[r²SCAN molecular dynamics] Si(100)-(2×1) with F-saturated dimers (1 F on each dimer Si), one impact of a neutral 25 eV Cl atom, normal incidence at 0 K, aimed 0.1 Å off the highest Si, the path missing an F 1.5 Å above the top by 0.59 Å and a top-level Si by 0.10 Å, z measured downward from the host's highest atom, negative above it (remark: one trajectory, not a mean): projectile–nearest-atom separation at 0.8 fs = 3.22 Å, projectile–nearest-atom separation at 6.2 fs = 2.60 Å, projectile–nearest-atom separation at 11.6 fs = 2.00 Å, projectile–nearest-atom separation at 17.3 fs = 1.49 Å, projectile–nearest-atom separation at 21 fs = 1.35 Å, projectile–nearest-atom separation at 25.3 fs = 1.52 Å